Computed values

Task: estimate the r2SCAN meta-GGA result for tetragonal Pd-Cu-Au compound Pd₂Cu₅Au (space group #139).
Answer: EFG tensor eigenvalue V_zz for Au 13.3 ×10²¹ V/m² and quadrupole asymmetry parameter for gold 0.00